Simulation summary

formula; space group; case; method; result
monoclinic hafnium oxide; -; zirconium–niobium defect pair (Zr_Hf–Nb_Hf), charge -1, spin 1, about C1 symmetry, nucleus: Zr with 7 O at 1.99 to 2.28 Å, part of the defect, 3.92 Å from the atom with the most spin; HSE06 hybrid DFT; "Voronoi spin population of the atom 0.020 electrons; integrated s spin density inside the atomic PAW sphere 0.002 electrons; integrated d spin density inside the atomic PAW sphere 0.015 electrons"
4H-SiC; P63mc; Cl on C's site next to Sc on Si's site, 4H polytype, charge +1, spin 1/2, on the quasi-cubic site of C and the quasi-cubic site of Si, about Cs symmetry, nucleus: Si with 4 C at 1.89 to 1.90 Å and 1 Si at 2.61 Å, 2.61 Å from the atom with the most spin, mean of 2 alike; PBEsol on HSE06 geometries; Voronoi spin population of the atom 0.055 electrons